bismuth dioxide (BiO2) (C2/c, #15) by r2SCAN shifted to the HSE06 gap => long-wavelength refractive index 2.41, electronic part of the relative permittivity (εel) 5.82, refractive index at 589 nm 2.61, Δn (long-wavelength limit) 0.118, birefringence (λ = 589 nm) 0.156, absorption threshold for vertical transitions at α = 1 μm⁻¹ 2.52 eV
C10H8N6O7 (P-1, #2) by r2SCAN+rVV10 shifted to the HSE06 gap => long-wavelength refractive index 1.91, electronic part of the relative permittivity (εel) 3.65, refractive index at 589 nm 2.04, Δn (long-wavelength limit) 0.616, birefringence (λ = 589 nm) 0.783, νd 6.8
KScSe4 (P4/nbm, #125) by r2SCAN+rVV10 shifted to the HSE06 gap => long-wavelength refractive index 2.80, electronic part of the relative permittivity (εel) 7.85, refractive index at 589 nm 3.25, Δn (long-wavelength limit) 0.726, birefringence (λ = 589 nm) 1.113, absorption threshold for vertical transitions at α = 1 μm⁻¹ 2.31 eV
Pr5C2Cl9 (P-1, #2) by r2SCAN shifted to the HSE06 gap => long-wavelength refractive index 2.30, electronic part of the relative permittivity (εel) 5.28, refractive index at 589 nm 2.66, Δn (long-wavelength limit) 0.295, birefringence (λ = 589 nm) 0.685, absorption threshold for vertical transitions at α = 1 μm⁻¹ 2.29 eV